Simulation summary

CsScGeS₃ (space group No. 11) was studied in r²SCAN+rVV10, where its lattice vibrational free energy at 50 K equals 33 meV atom⁻¹, its lattice vibrational free energy at 100 K equals 29 meV atom⁻¹, its lattice vibrational free energy at 200 K equals 9 meV atom⁻¹, its lattice vibrational free energy at 298 K equals -21 meV atom⁻¹, its lattice vibrational free energy at 600 K equals -154 meV atom⁻¹ and its lattice vibrational free energy at 1000 K equals -391 meV atom⁻¹.
FeC4O4·2H2O (space group R-3) was studied in r²SCAN+U+rVV10, where its lattice vibrational free energy at 50 K equals 165 meV atom⁻¹, its lattice vibrational free energy at 100 K equals 163 meV atom⁻¹, its lattice vibrational free energy at 200 K equals 156 meV atom⁻¹, its lattice vibrational free energy at 298 K equals 144 meV atom⁻¹, its lattice vibrational free energy at 600 K equals 83 meV atom⁻¹ and its lattice vibrational free energy at 1000 K equals -41 meV atom⁻¹.
Hg3Se2Cl2 (space group I213) was studied in r²SCAN+rVV10, where its lattice vibrational free energy at 50 K equals 18 meV atom⁻¹, its lattice vibrational free energy at 100 K equals 9 meV atom⁻¹, its lattice vibrational free energy at 200 K equals -23 meV atom⁻¹, its lattice vibrational free energy at 298 K equals -66 meV atom⁻¹, its lattice vibrational free energy at 600 K equals -244 meV atom⁻¹ and its lattice vibrational free energy at 1000 K equals -539 meV atom⁻¹.
CoNb₂S₆ (space group No. 2) was studied in r²SCAN+rVV10, where its lattice vibrational free energy at 50 K equals 46 meV atom⁻¹, its lattice vibrational free energy at 100 K equals 44 meV atom⁻¹, its lattice vibrational free energy at 200 K equals 32 meV atom⁻¹, its lattice vibrational free energy at 298 K equals 11 meV atom⁻¹, its lattice vibrational free energy at 600 K equals -95 meV atom⁻¹ and its lattice vibrational free energy at 1000 K equals -294 meV atom⁻¹.
Within r²SCAN+rVV10, alpha-BiBr (space group No. 12) is found to have a lattice vibrational free energy at 50 K of 13 meV atom⁻¹, a lattice vibrational free energy at 100 K of 3 meV atom⁻¹, a lattice vibrational free energy at 200 K of -32 meV atom⁻¹, a lattice vibrational free energy at 298 K of -79 meV atom⁻¹, a lattice vibrational free energy at 600 K of -269 meV atom⁻¹ and a lattice vibrational free energy at 1000 K of -581 meV atom⁻¹.
Within r²SCAN+rVV10, Nd₃Au₃Sb₄ (space group No. 220) is found to have a lattice vibrational free energy at 50 K of 18 meV atom⁻¹, a lattice vibrational free energy at 100 K of 11 meV atom⁻¹, a lattice vibrational free energy at 200 K of -17 meV atom⁻¹, a lattice vibrational free energy at 298 K of -57 meV atom⁻¹, a lattice vibrational free energy at 600 K of -225 meV atom⁻¹ and a lattice vibrational free energy at 1000 K of -508 meV atom⁻¹.
Within r²SCAN, MgNbOsAl (space group No. 216) is found to have a lattice vibrational free energy at 50 K of 43 meV atom⁻¹, a lattice vibrational free energy at 100 K of 41 meV atom⁻¹, a lattice vibrational free energy at 200 K of 28 meV atom⁻¹, a lattice vibrational free energy at 298 K of 6 meV atom⁻¹, a lattice vibrational free energy at 600 K of -104 meV atom⁻¹ and a lattice vibrational free energy at 1000 K of -308 meV atom⁻¹.
Within r²SCAN, Ba₄Cu₃ScO₉ (space group No. 223) is found to have a lattice vibrational free energy at 50 K of 50 meV atom⁻¹, a lattice vibrational free energy at 100 K of 48 meV atom⁻¹, a lattice vibrational free energy at 200 K of 35 meV atom⁻¹, a lattice vibrational free energy at 298 K of 14 meV atom⁻¹, a lattice vibrational free energy at 600 K of -90 meV atom⁻¹ and a lattice vibrational free energy at 1000 K of -286 meV atom⁻¹.
Within r²SCAN+U, V₂MoF₈ (space group No. 12) is found to have a lattice vibrational free energy at 50 K of 53 meV atom⁻¹, a lattice vibrational free energy at 100 K of 51 meV atom⁻¹, a lattice vibrational free energy at 200 K of 40 meV atom⁻¹, a lattice vibrational free energy at 298 K of 21 meV atom⁻¹, a lattice vibrational free energy at 600 K of -78 meV atom⁻¹ and a lattice vibrational free energy at 1000 K of -266 meV atom⁻¹.
Within r²SCAN, SrSc₂O₄ (space group No. 227) is found to have a lattice vibrational free energy at 50 K of 61 meV atom⁻¹, a lattice vibrational free energy at 100 K of 60 meV atom⁻¹, a lattice vibrational free energy at 200 K of 51 meV atom⁻¹, a lattice vibrational free energy at 298 K of 35 meV atom⁻¹, a lattice vibrational free energy at 600 K of -53 meV atom⁻¹ and a lattice vibrational free energy at 1000 K of -225 meV atom⁻¹.
Within r²SCAN, orthorhombic Gd₂TiO₅ is found to have a lattice vibrational free energy at 50 K of 60 meV atom⁻¹, a lattice vibrational free energy at 100 K of 58 meV atom⁻¹, a lattice vibrational free energy at 200 K of 47 meV atom⁻¹, a lattice vibrational free energy at 298 K of 29 meV atom⁻¹, a lattice vibrational free energy at 600 K of -65 meV atom⁻¹ and a lattice vibrational free energy at 1000 K of -247 meV atom⁻¹.
Mg4MnSe5 (space group I-4) was studied in r²SCAN+rVV10, where its lattice vibrational free energy at 50 K equals 34 meV atom⁻¹, its lattice vibrational free energy at 100 K equals 29 meV atom⁻¹, its lattice vibrational free energy at 200 K equals 10 meV atom⁻¹, its lattice vibrational free energy at 298 K equals -19 meV atom⁻¹, its lattice vibrational free energy at 600 K equals -152 meV atom⁻¹ and its lattice vibrational free energy at 1000 K equals -387 meV atom⁻¹.
Within r²SCAN, rhombohedral BaTiO3 (space group R3m) is found to have a lattice vibrational free energy at 50 K of 59 meV atom⁻¹, a lattice vibrational free energy at 100 K of 58 meV atom⁻¹, a lattice vibrational free energy at 200 K of 48 meV atom⁻¹, a lattice vibrational free energy at 298 K of 30 meV atom⁻¹, a lattice vibrational free energy at 600 K of -62 meV atom⁻¹ and a lattice vibrational free energy at 1000 K of -241 meV atom⁻¹.
AlPSe₄ (space group No. 112) was studied in r²SCAN+rVV10, where its lattice vibrational free energy at 50 K equals 37 meV atom⁻¹, its lattice vibrational free energy at 100 K equals 31 meV atom⁻¹, its lattice vibrational free energy at 200 K equals 10 meV atom⁻¹, its lattice vibrational free energy at 298 K equals -21 meV atom⁻¹, its lattice vibrational free energy at 600 K equals -158 meV atom⁻¹ and its lattice vibrational free energy at 1000 K equals -398 meV atom⁻¹.
Within r²SCAN, ZrRhSn (space group No. 190) is found to have a lattice vibrational free energy at 50 K of 26 meV atom⁻¹, a lattice vibrational free energy at 100 K of 22 meV atom⁻¹, a lattice vibrational free energy at 200 K of 1 meV atom⁻¹, a lattice vibrational free energy at 298 K of -31 meV atom⁻¹, a lattice vibrational free energy at 600 K of -174 meV atom⁻¹ and a lattice vibrational free energy at 1000 K of -423 meV atom⁻¹.
Within r²SCAN+rVV10, BaMnSe2 (space group P21/c) is found to have a lattice vibrational free energy at 50 K of 22 meV atom⁻¹, a lattice vibrational free energy at 100 K of 15 meV atom⁻¹, a lattice vibrational free energy at 200 K of -11 meV atom⁻¹, a lattice vibrational free energy at 298 K of -49 meV atom⁻¹, a lattice vibrational free energy at 600 K of -209 meV atom⁻¹ and a lattice vibrational free energy at 1000 K of -481 meV atom⁻¹.
NdTa7O19 (space group P-6c2) was studied in r²SCAN, where its lattice vibrational free energy at 50 K equals 70 meV atom⁻¹, its lattice vibrational free energy at 100 K equals 68 meV atom⁻¹, its lattice vibrational free energy at 200 K equals 59 meV atom⁻¹, its lattice vibrational free energy at 298 K equals 42 meV atom⁻¹, its lattice vibrational free energy at 600 K equals -44 meV atom⁻¹ and its lattice vibrational free energy at 1000 K equals -214 meV atom⁻¹.
SrNi(SeO₄)₂ (space group No. 148) was studied in r²SCAN+U, where its lattice vibrational free energy at 50 K equals 71 meV atom⁻¹, its lattice vibrational free energy at 100 K equals 69 meV atom⁻¹, its lattice vibrational free energy at 200 K equals 58 meV atom⁻¹, its lattice vibrational free energy at 298 K equals 39 meV atom⁻¹, its lattice vibrational free energy at 600 K equals -52 meV atom⁻¹ and its lattice vibrational free energy at 1000 K equals -227 meV atom⁻¹.
Within r²SCAN, Na₂PdH₄ (space group No. 139) is found to have a lattice vibrational free energy at 50 K of 122 meV atom⁻¹, a lattice vibrational free energy at 100 K of 119 meV atom⁻¹, a lattice vibrational free energy at 200 K of 109 meV atom⁻¹, a lattice vibrational free energy at 298 K of 92 meV atom⁻¹, a lattice vibrational free energy at 600 K of 13 meV atom⁻¹ and a lattice vibrational free energy at 1000 K of -137 meV atom⁻¹.
monoclinic wolframite-type CuWO4 (space group P2/c) was studied in r²SCAN, where its lattice vibrational free energy at 50 K equals 71 meV atom⁻¹, its lattice vibrational free energy at 100 K equals 70 meV atom⁻¹, its lattice vibrational free energy at 200 K equals 61 meV atom⁻¹, its lattice vibrational free energy at 298 K equals 45 meV atom⁻¹, its lattice vibrational free energy at 600 K equals -40 meV atom⁻¹ and its lattice vibrational free energy at 1000 K equals -206 meV atom⁻¹.
LaDy₃S₆ (space group No. 11) was studied in r²SCAN, where its lattice vibrational free energy at 50 K equals 33 meV atom⁻¹, its lattice vibrational free energy at 100 K equals 29 meV atom⁻¹, its lattice vibrational free energy at 200 K equals 11 meV atom⁻¹, its lattice vibrational free energy at 298 K equals -17 meV atom⁻¹, its lattice vibrational free energy at 600 K equals -148 meV atom⁻¹ and its lattice vibrational free energy at 1000 K equals -380 meV atom⁻¹.
Within r²SCAN, Ca₂La₃Sb₃O₁₄ (space group No. 166) is found to have a lattice vibrational free energy at 50 K of 63 meV atom⁻¹, a lattice vibrational free energy at 100 K of 61 meV atom⁻¹, a lattice vibrational free energy at 200 K of 52 meV atom⁻¹, a lattice vibrational free energy at 298 K of 34 meV atom⁻¹, a lattice vibrational free energy at 600 K of -55 meV atom⁻¹ and a lattice vibrational free energy at 1000 K of -230 meV atom⁻¹.
hexagonal HfB₂ was studied in r²SCAN, where its lattice vibrational free energy at 50 K equals 89 meV atom⁻¹, its lattice vibrational free energy at 100 K equals 88 meV atom⁻¹, its lattice vibrational free energy at 200 K equals 82 meV atom⁻¹, its lattice vibrational free energy at 298 K equals 71 meV atom⁻¹, its lattice vibrational free energy at 600 K equals 4 meV atom⁻¹ and its lattice vibrational free energy at 1000 K equals -136 meV atom⁻¹.
PdAl (space group P213) was studied in r²SCAN, where its lattice vibrational free energy at 50 K equals 38 meV atom⁻¹, its lattice vibrational free energy at 100 K equals 36 meV atom⁻¹, its lattice vibrational free energy at 200 K equals 21 meV atom⁻¹, its lattice vibrational free energy at 298 K equals -4 meV atom⁻¹, its lattice vibrational free energy at 600 K equals -122 meV atom⁻¹ and its lattice vibrational free energy at 1000 K equals -338 meV atom⁻¹.
Within r²SCAN+rVV10, C₆H₁₄Cl₄N₄ (space group No. 58) is found to have a lattice vibrational free energy at 50 K of 216 meV atom⁻¹, a lattice vibrational free energy at 100 K of 215 meV atom⁻¹, a lattice vibrational free energy at 200 K of 209 meV atom⁻¹, a lattice vibrational free energy at 298 K of 200 meV atom⁻¹, a lattice vibrational free energy at 600 K of 151 meV atom⁻¹ and a lattice vibrational free energy at 1000 K of 50 meV atom⁻¹.
double perovskite Ba₂MnWO₆ (space group No. 225) was studied in r²SCAN+U, where its lattice vibrational free energy at 50 K equals 54 meV atom⁻¹, its lattice vibrational free energy at 100 K equals 52 meV atom⁻¹, its lattice vibrational free energy at 200 K equals 39 meV atom⁻¹, its lattice vibrational free energy at 298 K equals 17 meV atom⁻¹, its lattice vibrational free energy at 600 K equals -88 meV atom⁻¹ and its lattice vibrational free energy at 1000 K equals -283 meV atom⁻¹.
Within r²SCAN, CaScRuO₆ (space group No. 163) is found to have a lattice vibrational free energy at 50 K of 65 meV atom⁻¹, a lattice vibrational free energy at 100 K of 63 meV atom⁻¹, a lattice vibrational free energy at 200 K of 54 meV atom⁻¹, a lattice vibrational free energy at 298 K of 37 meV atom⁻¹, a lattice vibrational free energy at 600 K of -50 meV atom⁻¹ and a lattice vibrational free energy at 1000 K of -222 meV atom⁻¹.
zincite (ZnO) was studied in r²SCAN, where its lattice vibrational free energy at 50 K equals 59 meV atom⁻¹, its lattice vibrational free energy at 100 K equals 57 meV atom⁻¹, its lattice vibrational free energy at 200 K equals 46 meV atom⁻¹, its lattice vibrational free energy at 298 K equals 27 meV atom⁻¹, its lattice vibrational free energy at 600 K equals -68 meV atom⁻¹ and its lattice vibrational free energy at 1000 K equals -251 meV atom⁻¹.
NiPdF6 (space group R-3) was studied in r²SCAN+U, where its lattice vibrational free energy at 50 K equals 58 meV atom⁻¹, its lattice vibrational free energy at 100 K equals 57 meV atom⁻¹, its lattice vibrational free energy at 200 K equals 47 meV atom⁻¹, its lattice vibrational free energy at 298 K equals 29 meV atom⁻¹, its lattice vibrational free energy at 600 K equals -64 meV atom⁻¹ and its lattice vibrational free energy at 1000 K equals -244 meV atom⁻¹.
SrCa₂SbN (space group No. 123) was studied in r²SCAN, where its lattice vibrational free energy at 50 K equals 33 meV atom⁻¹, its lattice vibrational free energy at 100 K equals 29 meV atom⁻¹, its lattice vibrational free energy at 200 K equals 10 meV atom⁻¹, its lattice vibrational free energy at 298 K equals -20 meV atom⁻¹, its lattice vibrational free energy at 600 K equals -153 meV atom⁻¹ and its lattice vibrational free energy at 1000 K equals -390 meV atom⁻¹.
Sr₃SF₃ (space group No. 148) was studied in r²SCAN, where its lattice vibrational free energy at 50 K equals 33 meV atom⁻¹, its lattice vibrational free energy at 100 K equals 30 meV atom⁻¹, its lattice vibrational free energy at 200 K equals 13 meV atom⁻¹, its lattice vibrational free energy at 298 K equals -15 meV atom⁻¹, its lattice vibrational free energy at 600 K equals -142 meV atom⁻¹ and its lattice vibrational free energy at 1000 K equals -371 meV atom⁻¹.
ordered In₀.₇₅Al₁.₂₅O₃ (space group No. 230) was studied in r²SCAN, where its lattice vibrational free energy at 50 K equals 79 meV atom⁻¹, its lattice vibrational free energy at 100 K equals 78 meV atom⁻¹, its lattice vibrational free energy at 200 K equals 72 meV atom⁻¹, its lattice vibrational free energy at 298 K equals 58 meV atom⁻¹, its lattice vibrational free energy at 600 K equals -15 meV atom⁻¹ and its lattice vibrational free energy at 1000 K equals -166 meV atom⁻¹.